Formula & Case & Functional & Mean bond length ⟨r⟩ of the stretching bonds [Å] \\
\hline
low-cristobalite SiO$_2$(101) (single-silanol coverage: 4.9 nm⁻²) & band of the antisymmetric Hf-Cl stretch of Cl bonded to Hf (mixed with the torsion of OH bonded to Si; one mode per cell) at the reacting site before the step O-HfCl3* + H2 → O-HfHCl2* + HCl (earlier: HfCl4 binds at O-H and loses Cl as HCl), 1.6 nm² per periodic cell & rev-vdW-DF2 & 2.372 \\